Simulation summary

Compound  Case  Method  Remark  Result
F/AlN(101̄0) with 19.4 F atoms nm⁻² adsorbed on the originally clean surface  reaction 1/2 F2(g) → F(surface), lateral cell area of 0.93 nm²  HSE06//r2SCAN+rVV10  not checked against measurements; a rebuilt layer, which a real surface needn't reach  mean reaction energy between zero coverage and this coverage -3.75 eV; ΔE_r averaged over the coverage interval starting at 13.0 nm⁻² and ending at this coverage -3.37 eV
bare Al(111) following hydrogen adsorption, 7.3 × 10¹⁴ cm⁻² H added  reaction H(g) → H(surface), lateral cell area of 0.83 nm²  RPBE//r2SCAN+rVV10  r2SCAN+rVV10 missed its lab check; a rebuilt layer, which a real surface needn't reach  mean reaction energy between zero coverage and this coverage -2.09 eV
rearranged bare (010) surface of β-Ga₂O₃ after fluorine replaces 2.9 oxygen atoms per square nanometer in a ratio of 2 F to one O  reaction O(surface) + 2 HF(g) → 2 F(surface) + H2O(g), lateral cell area of 1.37 nm²  (RPA+rSE)@PBEsol//r2SCAN+rVV10  not checked against measurements; a rebuilt layer, which a real surface needn't reach  mean reaction energy between zero coverage and this coverage -2.40 eV
4H-SiC(0001), with one H on each top Si atom, after adsorbing 2.0 O per nm²  reaction 1/2 O2(g) → O(surface), lateral cell area of 0.98 nm²  rev-vdW-DF2//r2SCAN+rVV10  r2SCAN+rVV10 missed its lab check on metals; a rebuilt layer, which a real surface needn't reach; on the hexagonally stacked one of this polytype's two terraces  mean reaction energy between zero coverage and this coverage -3.40 eV; ΔE_r averaged over the coverage interval starting at 1.0 nm⁻² and ending at this coverage -3.49 eV
bare Ir(111) following sulfur adsorption, 1.3 × 10¹⁴ cm⁻² S added  reaction 1/2 S2(g) → S(surface), lateral cell area of 0.76 nm²  r2SCAN+rVV10  this method missed its lab check  mean reaction energy between zero coverage and this coverage -3.34 eV
O-adsorbed Ge(100) (θ = 12.5 O/nm², clean starting surface: p(2×2), buckled dimers)  reaction H2O(g) → O(surface) + H2(g), lateral cell area of 1.28 nm²  r2SCAN+rVV10  this method missed its lab check on metals; a rebuilt layer, which a real surface needn't reach  mean reaction energy between zero coverage and this coverage -0.30 eV
bare Mo(110) following bromine adsorption, 10.7 × 10¹⁴ cm⁻² Br added  reaction Br(g) → Br(surface), lateral cell area of 0.84 nm²  r2SCAN+rVV10  this method missed its lab check  mean reaction energy between zero coverage and this coverage -3.38 eV
initially clean m-HfO₂(1̄11) with an adsorbed HCl density of 3.1 × 10¹⁴ cm⁻²  reaction HCl(g) → HCl(surface, split or whole), lateral cell area of 1.31 nm²  RPBE//r2SCAN+rVV10  not checked against measurements; a rebuilt layer, which a real surface needn't reach  mean reaction energy between zero coverage and this coverage -1.10 eV; ΔE_r averaged over the coverage interval starting at 1.5 nm⁻² and ending at this coverage -0.98 eV
bare Pd(111) following hydrogen adsorption, 3.8 × 10¹⁴ cm⁻² H added  reaction H(g) → H(surface), lateral cell area of 0.79 nm²  rev-vdW-DF2//r2SCAN+rVV10  r2SCAN+rVV10 missed its lab check; its electronic state is in doubt; r2SCAN+rVV10's magnetism here may be an artefact  mean reaction energy between zero coverage and this coverage -2.97 eV
bare Cu(110) following chlorine adsorption, 5.6 × 10¹⁴ cm⁻² Cl added  reaction 1/2 Cl2(g) → Cl(surface), lateral cell area of 0.72 nm²  r2SCAN+rVV10  this method missed its lab check  mean reaction energy between zero coverage and this coverage -2.57 eV; ΔE_r averaged over the coverage interval starting at 2.8 nm⁻² and ending at this coverage -2.59 eV
hydroxylated wurtzite ZnO(0001) (5.6 bridging OH/nm²) following adsorption of 3.7 HF/nm²  reaction HF(g) → HF(surface, split or whole), lateral cell area of 1.08 nm²  r2SCAN+rVV10  not checked against measurements; a rebuilt layer, which a real surface needn't reach; the polar slab has an unscreened field  mean reaction energy between zero coverage and this coverage -1.71 eV; ΔE_r averaged over the coverage interval starting at 1.9 nm⁻² and ending at this coverage -1.62 eV
initially bare NiAl(110), after adsorbing 8.7 O per nm²  reaction O(g) → O(surface), 0.92 nm² cell  RPBE//r2SCAN+rVV10  r2SCAN+rVV10 missed its lab check; a rebuilt layer, which a real surface needn't reach; r2SCAN+rVV10's magnetism here may be an artefact  mean reaction energy between zero coverage and this coverage -6.08 eV